Calculated properties

When Cl_C in 3C-carborundum (q = +1, n_def = 1 × 10²⁰ cm⁻³, no scattering by free carriers) is calculated with PBEsol (partly with r²SCAN force constants) + T-matrix and Boltzmann transport (remark: the same calculation in r2SCAN missed its lab check on dopants that give free carriers; the defect's scattering is probably a little low; may not be converged in the phonon mesh; from a small supercell, whose images affect the defect strongly), the relative decrease in lattice thermal conductivity κ_L at 300 K is 54 % and the Δ(1/κ) at 300 K is 2.5 m K/kW. When I_C in cubic diamond (carbon) (q = +1, n_def = 1 × 10²⁰ cm⁻³, no scattering by free carriers) is calculated with PBEsol (partly with r²SCAN force constants) + T-matrix and Boltzmann transport (remark: the same calculation in r2SCAN missed its lab check on dopants that give free carriers; from a small supercell, whose images affect the defect strongly; the force constants are rough), the relative decrease in lattice thermal conductivity κ_L at 300 K is 84 % and the Δ(1/κ) at 300 K is 2.3 m K/kW. When Bi on Ga's site in wurtzite GaN (P63mc) (neutral, 1e20 defects/cm³, averaged over directions) is calculated with HSE06 (partly with r²SCAN force constants) + T-matrix and Boltzmann transport (remark: the same calculation in r2SCAN missed its lab check), the relative decrease in lattice thermal conductivity κ_L at 300 K is 67 % and the Δ(1/κ) at 300 K is 8.6 m K/kW. We ran PBEsol (partly with r²SCAN force constants) + T-matrix and Boltzmann transport on Li_Al in AlN (aluminium nitride) (defect charge -2, conc. 1E20 cm-3, w/o free-carrier scattering, directional avg.) (remark: the same calculation in r2SCAN missed its lab check on dopants that give free carriers; the defect's scattering is probably a little low) and found that its relative decrease in lattice thermal conductivity κ_L at 300 K is 36 % and its Δ(1/κ) at 300 K is 1.8 m K/kW. We ran HSE06 (partly with r²SCAN force constants) + T-matrix and Boltzmann transport on Al_Si in Si (elemental silicon) (q = -1, n_def = 1 × 10²⁰ cm⁻³, no scattering by free carriers) (remark: the same calculation in r2SCAN missed its lab check on dopants that give free carriers) and found that its relative decrease in lattice thermal conductivity κ_L at 300 K is 18 % and its Δ(1/κ) at 300 K is 1.3 m K/kW. When Ru on Al's site in alpha-Al2O3 (R-3c) (charge -1, no free-carrier scattering, 1e20 defects/cm³, averaged over directions) is calculated with r²SCAN + T-matrix and Boltzmann transport (remark: this method missed its lab check on dopants that give free carriers; the defect's scattering is probably a little low), the relative decrease in lattice thermal conductivity κ_L at 300 K is 25 % and the Δ(1/κ) at 300 K is 8.6 m K/kW. We ran r²SCAN + T-matrix and Boltzmann transport on Sb on Ga's site in zinc-blende GaAs (F-43m) (neutral, 1e20 defects/cm³) (remark: this method missed its lab check; rough, as its electronic state depends on the k-points) and found that its relative decrease in lattice thermal conductivity κ_L at 300 K is 63 % and its Δ(1/κ) at 300 K is 40 m K/kW. We ran PBEsol (partly with r²SCAN force constants) + T-matrix and Boltzmann transport on Zr_Zn in ZnO (zinc monoxide) (defect charge +2, conc. 1E20 cm-3, w/o free-carrier scattering, directional avg.) (remark: the same calculation in r2SCAN missed its lab check on dopants that give free carriers; the defect's scattering is probably a little low; the change in the bonds probably reaches beyond the atoms calculated) and found that its relative decrease in lattice thermal conductivity κ_L at 300 K is 36 % and its Δ(1/κ) at 300 K is 12 m K/kW. We ran HSE06 (partly with r²SCAN force constants) + T-matrix and Boltzmann transport on Co_Mg in MgO (magnesium monoxide) (1×10^20 uncharged defects per cm³, each with 3 unpaired electrons) (remark: the same calculation in r2SCAN missed its lab check; leaves out scattering by the defect's spin or reorientation) and found that its relative decrease in lattice thermal conductivity κ_L at 300 K is 16 % and its Δ(1/κ) at 300 K is 3.5 m K/kW. When Al_Ga in α-gallium sesquioxide (isotropic average, with 1e20 neutral defects per cm³) is calculated with PBEsol (partly with r²SCAN force constants) + T-matrix and Boltzmann transport (remark: the same calculation in r2SCAN missed its lab check), the relative decrease in lattice thermal conductivity κ_L at 300 K is 2.8 % and the Δ(1/κ) at 300 K is 1.9 m K/kW. When Mo on In's site in zinc-blende InP (F-43m) (charge +1, 2 unpaired electrons, no free-carrier scattering, 1e20 defects/cm³) is calculated with HSE06 (partly with r²SCAN force constants) + T-matrix and Boltzmann transport (remark: the same calculation in r2SCAN missed its lab check on dopants that give free carriers; the defect's scattering is probably a little low; leaves out scattering by the defect's spin or reorientation), the relative decrease in lattice thermal conductivity κ_L at 300 K is 44 % and the Δ(1/κ) at 300 K is 11 m K/kW.